HSE06 run on N on Si's site near the interface of SiO2 on Si(001), 8.9 Å into the Si from interface 1, at a site bonded to 4 Si (remark: one site in one model; shallow levels aren't counted) finished: stable charge with the Fermi level at the VBM of Si = 1 e, stable charge with the Fermi level at the CBM of Si = -1 e